Simulation summary

slab of rhodium on iridium (111) subjected to −1 percent strain
functional: VASP (RPBE)
ε$_{d}$ − E$_{F}$: -1.85 eV
lowest second-layer exchange energy: -0.04 eV
η$_{ORR}$: 1.22 V
η$_{HER}$: 0.14 V
U$_{diss}$: 0.803 V

Ru(0001) at 100 °C
functional: VASP (RPBE)
ε$_{d}$ − E$_{F}$: -1.31 eV
lowest second-layer exchange energy: 0.00 eV
C-O bond stretching frequency of CO in the on-top position: 2000 cm^-1
adsorbate desorption temperature: 471 K
coverage of CO: 0.68 ML

Pd$_{3}$Au on Ir(111)
functional: RPBE
ε$_{d}$ − E$_{F}$: -2.23 eV
lowest second-layer exchange energy: 1.09 eV
offset of OH above the linear scaling relation: 0.11 eV

Pt3Sn/Re(0001) at +1.2% strain, 150 °C
functional: VASP (RPBE)
ε$_{d}$ − E$_{F}$: -2.55 eV
lowest second-layer exchange energy: 1.08 eV
ΔE for CO adsorption: -0.732 eV
M-CO stretch of top-site CO: 436 cm^-1
C-O bond stretching frequency of CO in the on-top position: 2058 cm^-1